First-principles data

crystal  case  method  remark  result
the aqueous cleavage of the Ge-O bond of GeF3-OSiH3 (a cluster model of SiGe's oxide) by HCl  3 further explicit waters, etchant at 1 mol/L, its parts already together, associative path  ωB97M-V/SMD//B3LYP-D4  this method missed its lab check; in ωB97M-V/SMD it lies below a neighboring minimum, so is no barrier from that side  TS3 free energy referenced to the free reactants (H transfer, 25 °C) -42.6 kJ mol⁻¹; fourth transition-state free energy with respect to infinitely separated reactants (hydrogen transfer, 25 °C) -26.7 kJ mol⁻¹
Si-H bond cleavage in SiH(GeH3)F-H (SiGe cluster model) by aqueous OH⁻  extra explicit waters: 3, etchant: 1 M, mechanism: associative  PBE0-D3(BJ)/SMD//B3LYP-D4  this method missed its lab check; in ωB97M-V/SMD it lies below a neighboring minimum, so is no barrier from that side  TS3 free energy referenced to the free reactants (H transfer, 25 °C) 5.4 kJ mol⁻¹
breaking of the Si-O bond in a cluster model of SiO2, Si(OSiH3)F2-OSiH3, on reaction with H2F3⁻ in the aqueous phase  extra explicit waters: 3, etchant: 1 M, mechanism: associative  LC-ωPBE-D3(BJ)/SMD//B3LYP-D4  this method missed its lab check; in ωB97M-V/SMD it lies below a neighboring minimum, so is no barrier from that side  TS3 free energy referenced to the free reactants (H transfer, 25 °C) 6.9 kJ mol⁻¹
the aqueous cleavage of the Si-N bond of Si(NH2)F2-NHSiH3 (a cluster model of silicon nitride) by H3PO4  3 further explicit waters, etchant at 1 mol/L, associative path  r2SCAN-D4/SMD//B3LYP-D4  this method missed its lab check; in ωB97M-V/SMD it lies below a neighboring minimum, so is no barrier from that side  TS3 free energy referenced to the free reactants (H transfer, 25 °C) -31.3 kJ mol⁻¹; free energy of TS4 (2 hydrogen transfers) relative to the isolated reactants at 25 °C -64.9 kJ mol⁻¹
F⁻ attack on a SiH3-GeH3 cluster representing SiGe with Si–Ge bond rupture in aqueous medium  extra explicit waters: 3, etchant: 1 M, mechanism: associative  LC-ωPBE-D3(BJ)/SMD//B3LYP-D4  this method missed its lab check; no saddle was found, so a constrained structure stands in for it  relative Gibbs energy of the third transition state (Si-O bond formation, 25 °C, separated reactants = 0) 89.3 kJ mol⁻¹
the aqueous cleavage of the Si-N bond of Si(NH2)(OH)2-N(SiH3)2 (a cluster model of silicon nitride) by OH⁻  3 further explicit waters, etchant at 1 mol/L, associative path  r2SCAN-D4/SMD//B3LYP-D4  this method missed its lab check; in ωB97M-V/SMD it lies below a neighboring minimum, so is no barrier from that side  TS3 free energy referenced to the free reactants (H transfer, 25 °C) 7.8 kJ mol⁻¹
aqueous-phase silicon–nitrogen bond scission by OH⁻ in silicon oxynitride modeled as the Si(OSiH3)3-NHSiH3 cluster  extra explicit waters: 3, etchant: 1 M, mechanism: associative  r2SCAN-D4/SMD//B3LYP-D4  this method missed its lab check; in ωB97M-V/SMD it lies below a neighboring minimum, so is no barrier from that side  ΔG(TS3, Si–N cleavage + H transfer) vs. separated reactants at 25 °C 12.3 kJ mol⁻¹
aqueous Si–N bond cleavage by F⁻ at a Si(NH2)-NH corner site of the Si4(NH)6 cage model of silicon nitride (other corners H-terminated)  extra explicit waters: 3, etchant: 1 M, mechanism: associative  ωB97M-V/C-PCM//B3LYP-D4  this method missed its lab check; in ωB97M-V/SMD it lies below a neighboring minimum, so is no barrier from that side  Gibbs free energy change from the isolated reactants to transition state 3 (silicon–nitrogen bond scission) at 25 °C 44.5 kJ mol⁻¹
the aqueous cleavage of the Si-O bond of Si(OSiH3)2(OH)-OH (a cluster model of SiO2) by HF2⁻  3 further explicit waters, etchant at 1 mol/L, associative path  r2SCAN-D4/SMD//B3LYP-D4  this method missed its lab check; in ωB97M-V/SMD it lies below a neighboring minimum, so is no barrier from that side  Gibbs free energy change from the isolated reactants to transition state 3 (silicon–oxygen bond scission) at 25 °C 23.8 kJ mol⁻¹
hydrolysis by H2O(l) of the Si–N linkage in hydrogen-rich nitride or polysilazane modeled as the SiH3-NHSiH3 cluster  +3 explicit H2O, pure H2O, associative  ωB97M-V/C-PCM//B3LYP-D4  this method missed its lab check; a structure keeps a stray imaginary mode  Gibbs energy of the third transition state relative to the separated reactants (Si-N breaks and Si-O breaks, 25 °C) 91.8 kJ/mol
aqueous cleavage of the Sn-O bond of Sn(CH3)(OH)2-OSn(OH)2CH3 (a cluster model of a tin-oxo resist) by HO2⁻ (keeping its O-O bond)  3 additional explicit water molecules, 1 M etchant, pathway in which the metal first binds the incoming group  LC-ωPBE-D3(BJ)/SMD//B3LYP-D4  this method missed its lab check; no saddle was found, so a constrained structure stands in for it; includes the metal's uptake of water; the metal may hold too few waters; forms with a further bridge, which can be much lower, were left out  Gibbs free energy change from the isolated reactants to transition state 3 (tin–oxygen bond scission) at 25 °C -7.8 kJ mol⁻¹
hydrolytic scission of the Si–Si bond of the silicon model cluster Si(OH)3-SiH3 in water with assistance from ethylenediamine (EDA)  extra explicit waters: 3, etchant: 1 M, mechanism: associative  r2SCAN-D4/SMD//B3LYP-D4  this method missed its lab check; a structure keeps a stray imaginary mode  TS3 free energy referenced to the free reactants (H transfer, 25 °C) -4.5 kJ mol⁻¹
the aqueous cleavage of the Ti-N bond of Ti(OH)3-NHTi(OH)3 (a cluster model of the oxidised surface of a nitride of Ti) by oxalic acid  3 further explicit waters, etchant at 1 mol/L, a path on which the metal first binds the new group  r2SCAN-D4/SMD//B3LYP-D4  this method missed its lab check; no saddle was found, so a constrained structure stands in for it; includes the metal's uptake of water; the metal may hold too few waters; forms with a further bridge, which can be much lower, were left out  Gibbs free energy change from the isolated reactants to transition state 3 (titanium–nitrogen bond scission) at 25 °C -35.2 kJ mol⁻¹
Si–N bond-breaking reaction of Si(NH2)3-N(SiH3)2 (a cluster representing silicon nitride) with HF and HCl in water  3 additional explicit water molecules, 1 M preassociated etchant, associative pathway  PBE0-D3(BJ)/SMD//B3LYP-D4  this method missed its lab check; in ωB97M-V/SMD it lies below a neighboring minimum, so is no barrier from that side  TS3 free energy referenced to the free reactants (H transfer, 25 °C) -80.1 kJ mol⁻¹
the aqueous cleavage of the Si-O bond of Si(OSiH3)F2-OSiH3 (a cluster model of SiO2) by water (helped by ethylenediamine)  3 further explicit waters, etchant at 1 mol/L, associative path  r2SCAN-D4/SMD//B3LYP-D4  this method missed its lab check; in ωB97M-V/SMD it lies below a neighboring minimum, so is no barrier from that side  TS3 free energy referenced to the free reactants (H transfer, 25 °C) -30.3 kJ mol⁻¹
the aqueous cleavage of the Si-Si bond of SiH(GeH3)2-SiH3 (a cluster model of SiGe) by OH⁻  3 further explicit waters, etchant at 1 mol/L, associative path  r2SCAN-D4/SMD//B3LYP-D4  this method missed its lab check; in ωB97M-V/SMD it lies below a neighboring minimum, so is no barrier from that side  TS3 free energy referenced to the free reactants (H transfer, 25 °C) 38.3 kJ mol⁻¹
Ga–P oxidation by Br2(aq) in GaP modeled as the Ga(OH)2(H2O)-PH2 cluster  explicit solvation by 3 extra waters, 1 molar etchant, oxidation in more than one elementary step  LC-ωPBE-D3(BJ)/SMD//B3LYP-D4  this method missed its lab check; in ωB97M-V/SMD it lies below a neighboring minimum, so is no barrier from that side; the vibrations don't confirm a saddle; includes the metal's uptake of water; the metal may hold too few waters  Gibbs energy of the third transition state relative to the separated reactants (Ga-Br forms and P-Br breaks, 25 °C) -170.8 kJ/mol
the aqueous cleavage of the Si-H bond of Si(GeH3)2(OH)-H (a cluster model of SiGe) by OH⁻  3 further explicit waters, etchant at 1 mol/L, associative path  PBE0-D3(BJ)/SMD//B3LYP-D4  this method missed its lab check; in ωB97M-V/SMD it lies below a neighboring minimum, so is no barrier from that side  TS3 free energy referenced to the free reactants (H transfer, 25 °C) 18.6 kJ mol⁻¹
HF-induced splitting of SiF3-OSi(OSiH3)3 (SiO2 model cluster) at its Si–O bond with H3O⁺ as co-reactant under aqueous conditions  3 additional explicit water molecules, 1 M preassociated etchant, associative pathway  LC-ωPBE-D3(BJ)/SMD//B3LYP-D4  this method missed its lab check; in ωB97M-V/SMD it lies below a neighboring minimum, so is no barrier from that side  TS3 free energy referenced to the free reactants (H transfer, 25 °C) 23.3 kJ mol⁻¹
Si-Si scission by F⁻(aq) (Si model cluster: SiH2(OH)-SiF3)  extra explicit waters: 3, etchant: 1 M, mechanism: associative  r2SCAN-D4/SMD//B3LYP-D4  this method missed its lab check; no saddle was found, so a constrained structure stands in for it; in ωB97M-V/SMD it lies below a neighboring minimum, so is no barrier from that side  relative Gibbs energy of the third transition state (Si-O bond formation, 25 °C, separated reactants = 0) 13.1 kJ mol⁻¹
aqueous Si-O scission with H3PO4 as the etching species (SiF3-OSi(OH)3 cluster for SiO2)  extra explicit waters: 3, etchant: 1 M, mechanism: associative  r2SCAN-D4/SMD//B3LYP-D4  this method missed its lab check; in ωB97M-V/SMD it lies below a neighboring minimum, so is no barrier from that side  TS3 free energy referenced to the free reactants (H transfer, 25 °C) 10.2 kJ mol⁻¹
aqueous W-O scission with HCl as the etching species (WO2(OH)-OWO2OH cluster for WO3)  3 additional explicit water molecules, 1 M preassociated etchant, incoming ligand binds to the metal first  LC-ωPBE-D3(BJ)/SMD//B3LYP-D4  this method missed its lab check; no saddle was found, so a constrained structure stands in for it; in ωB97M-V/SMD it lies below a neighboring minimum, so is no barrier from that side; includes the metal's uptake of water; the metal may hold too few waters; forms with a further bridge, which can be much lower, were left out  Gibbs free energy change from the isolated reactants to transition state 3 (tungsten–oxygen bond scission) at 25 °C 5.9 kJ mol⁻¹
aqueous acid attack by H3O⁺ on cluster-modeled SiO2 (Si(OH)3-OSi(OH)3) with hydrolytic Si-O bond rupture  extra explicit waters: 4, etchant: 1 M, mechanism: associative  r2SCAN-D4/SMD//B3LYP-D4  this method missed its lab check; in ωB97M-V/SMD it lies below a neighboring minimum, so is no barrier from that side; a structure keeps a stray imaginary mode; probably too high, as the hydronium must stay beside the bond  TS3 free energy referenced to the free reactants (H transfer, 25 °C) 66.3 kJ mol⁻¹
aqueous cleavage of the Si-N bond of Si(NH2)2-NH in the ring Si(NH2)2NH(SiH2NH) (a cluster model of silicon nitride) by F⁻  extra explicit waters: 3, etchant: 1 M, mechanism: associative  ωB97M-V/C-PCM//B3LYP-D4  this method missed its lab check; in ωB97M-V/SMD it lies below a neighboring minimum, so is no barrier from that side  ΔG(TS3, Si–N cleavage + H transfer) vs. separated reactants at 25 °C 23.4 kJ mol⁻¹
GeH2(OH)-GeH3 + F⁻ reaction in water (Ge-Ge cleavage, Ge cluster model)  extra explicit waters: 3, etchant: 1 M, mechanism: associative  ωB97M-V/C-PCM//B3LYP-D4  this method missed its lab check; no saddle was found, so a constrained structure stands in for it; in ωB97M-V/SMD it lies below a neighboring minimum, so is no barrier from that side  relative Gibbs energy of the third transition state (Ge-O bond formation, 25 °C, separated reactants = 0) 101.0 kJ mol⁻¹
aqueous cleavage of the Sn-O bond of Sn(OH)3-OSn(OH)2CH3 (a cluster model of a tin-oxo resist) by H2O2 (keeping its O-O bond)  3 additional explicit water molecules, 1 M etchant, pathway in which the metal first binds the incoming group  ωB97M-V/SMD//B3LYP-D4  this method missed its lab check; in ωB97M-V/SMD it lies below a neighboring minimum, so is no barrier from that side; includes the metal's uptake of water; the metal may hold too few waters; forms with a further bridge, which can be much lower, were left out  Gibbs free energy change from the isolated reactants to transition state 3 (tin–oxygen bond scission) at 25 °C -2.4 kJ mol⁻¹
the aqueous cleavage of the Si-N bond of Si(NHSiH3)3-NH2 (a cluster model of silicon nitride) by OH⁻  3 further explicit waters, etchant at 1 mol/L, associative path  ωB97M-V/C-PCM//B3LYP-D4  this method missed its lab check; in ωB97M-V/SMD it lies below a neighboring minimum, so is no barrier from that side  ΔG(TS3, Si–N cleavage + H transfer) vs. separated reactants at 25 °C 19.6 kJ mol⁻¹
reaction of the silicon oxynitride model cluster Si(NHSiH3)(OSiH3)(OH)-NHSiH3 with HF and H3O⁺ in water to break the Si–N bond  3 additional explicit water molecules, 1 M preassociated etchant, associative pathway  LC-ωPBE-D3(BJ)/SMD//B3LYP-D4  this method missed its lab check; no saddle was found, so a constrained structure stands in for it  Gibbs free energy change from the isolated reactants to transition state 3 (silicon–nitrogen bond scission) at 25 °C -1.4 kJ mol⁻¹
breaking of the Si-Ge bond in a cluster model of SiGe, Si(GeH3)2(OH)-GeH3, on reaction with HF2⁻ in the aqueous phase  extra explicit waters: 3, etchant: 1 M, mechanism: associative  r2SCAN-D4/SMD//B3LYP-D4  this method missed its lab check; in ωB97M-V/SMD it lies below a neighboring minimum, so is no barrier from that side  TS3 free energy referenced to the free reactants (H transfer, 25 °C) 51.0 kJ mol⁻¹
the aqueous cleavage of the Ga-P bond of Ga(OH)2(H2O)-PH2 (a cluster model of GaP) by HF  4 further explicit waters, etchant at 1 mol/L, a path on which the metal first binds the new group  LC-ωPBE-D3(BJ)/SMD//B3LYP-D4  this method missed its lab check; in ωB97M-V/SMD it lies below a neighboring minimum, so is no barrier from that side; includes the metal's uptake of water; the metal may hold too few waters  Gibbs free energy change from the isolated reactants to transition state 3 (gallium–phosphorus bond scission) at 25 °C -20.2 kJ mol⁻¹
Si–N bond cleavage by aqueous OH⁻ in the silicon nitride cluster model Si(OH)2F-NHSiH3  extra explicit waters: 3, etchant: 1 M, mechanism: associative  PBE0-D3(BJ)/SMD//B3LYP-D4  this method missed its lab check; in ωB97M-V/SMD it lies below a neighboring minimum, so is no barrier from that side  TS3 free energy referenced to the free reactants (H transfer, 25 °C) 12.5 kJ mol⁻¹
H3PO4-aided aqueous reaction of water with the SiO2 model cluster Si(OH)3-OSiH3 that breaks the Si–O bond  extra explicit waters: 3, etchant: 1 M, mechanism: associative  ωB97M-V/SMD//B3LYP-D4  this method missed its lab check; in ωB97M-V/SMD it lies below a neighboring minimum, so is no barrier from that side  TS3 free energy referenced to the free reactants (H transfer, 25 °C) 77.0 kJ mol⁻¹; Gibbs free energy of the fourth transition state (Si-O bond cleavage) relative to the separated reactants at 25 °C 82.8 kJ mol⁻¹